DFT results

ordered Cd$_{0.5}$Zn$_{0.5}$Se (Pmn2$_1$), selenium on the zinc site (SeZn) | r²SCAN+rVV10 with HSE06 band edges | transition level above valence band (+1/0): 0.31 eV | transition level below conduction band (+1/0): 1.54 eV | transition level above valence band (0/-2): 1.35 eV | transition level below conduction band (0/-2): 0.49 eV
corundum (Al$_2$O$_3$), zirconium-hafnium pair (ZrAl–HfAl) | PBE0 | transition level above valence band (+2/+1): 5.51 eV | transition level above valence band (+1/0): 6.24 eV | transition level above valence band (0/-1): 7.16 eV | transition level above valence band (-1/-2): 8.18 eV
Tl$_3$IrF$_7$ (Cm) | r²SCAN+rVV10 | formation energy: -1.9 eV per atom
AgCuZnSiTe$_4$ (I$\bar{4}$), chromium dopant on a zinc site (CrZn) | r²SCAN+rVV10 with HSE06 band edges (remark: further charges may be stable) | unpaired electrons (charge 0): 4 | unpaired electrons (charge -1): 5